First-principles data

| Crystal | Symmetry | Case | Functional | Remark | Result |
|---|---|---|---|---|---|
| Ca3Mn6S2I16 | #8 | middle dopant–dopant configuration | DFT (LDA) | - | net μ_spin per cell 28 Bohr magnetons; largest single-site spin moment (m_max) 4.420 Bohr magnetons |
| Sr4NiO6 | #167 | Se substitutional on O, dopant: Se, 8.33% | r2SCAN+rVV10 | doubtful: the moment doesn't fit the electron count, so bands are partly filled on this k-mesh | net μ_spin per cell 0.666 Bohr magnetons; largest single-site spin moment (m_max) 0.397 Bohr magnetons |
| ScGeSb3Te7 | #156 | neutral Ge-on-Te antisite defect (site 2 of 7), periodic cell with 36 atoms | SCAN0 | - | net μ_spin per cell 0.000 Bohr magnetons; largest single-site spin moment (m_max) 0.000 Bohr magnetons |
| CdZn3Sn2O8 | R-3m | neutral Sn vacancy, 28-atom cell | HSE03 | - | net μ_spin per cell 4 Bohr magnetons; largest single-site spin moment (m_max) 0.829 Bohr magnetons |
| SrLaPSe | #160 | neutral Sr-on-La antisite defect, periodic cell with 28 atoms | DFT (PBEsol) | doubtful | net μ_spin per cell 0.189 Bohr magnetons; largest single-site spin moment (m_max) 0.013 Bohr magnetons |
| ZnIn3AsSe4 | #1 | Ge substitutional on In (site 2 of 3), sublattice concentration 1/12 | vdW-DF-cx | doubtful: the moment doesn't fit the electron count, so bands are partly filled on this k-mesh | net μ_spin per cell 0.868 Bohr magnetons; largest single-site spin moment (m_max) 0.146 Bohr magnetons |
| Rh7Pt | #225 | Co substitutional on Pt, sublattice concentration 1/4 | HSEsol | doubtful | net μ_spin per cell 1.293 Bohr magnetons |
| Ba2OsInO6 | #225 | Rb substitutional on Ba, sublattice concentration 1/6 | DFT (r2SCAN) | not the ground state | net μ_spin per cell 8 Bohr magnetons; largest single-site spin moment (m_max) 1.477 Bohr magnetons |
| TaCoCuAl | #216 | Mn substitutional on Co, sublattice concentration 1/8 | DFT (r2SCAN) | doubtful: the moment doesn't fit the electron count, so bands are partly filled on this k-mesh | net μ_spin per cell 0.826 Bohr magnetons; largest single-site spin moment (m_max) 1.605 Bohr magnetons |
| wurtzite-derived Zn3MoN4 | - | S substitutional on N (site 2 of 3), sublattice concentration 1/16 | N12 | - | net μ_spin per cell 1 Bohr magnetons; largest single-site spin moment (m_max) 0.585 Bohr magnetons |
| CdGa4Bi4S | Cm | neutral Bi vacancy (site 3 of 4), 30-atom cell | DFT (PBEsol) | doubtful | net μ_spin per cell 0.207 Bohr magnetons; largest single-site spin moment (m_max) 0.017 Bohr magnetons |
| BaVSnF6 | #1 | neutral Ba self-interstitial, periodic cell with 27 atoms | DFT (PBEsol) | - | net μ_spin per cell 7 Bohr magnetons; largest single-site spin moment (m_max) 2.024 Bohr magnetons |